Simulation summary

## BiNiAsO5 [P-1], Ag_Ni, 1 in 4
TASK results
net spin moment of the cell: 7 μB
largest spin moment on one atom: 1.737 μB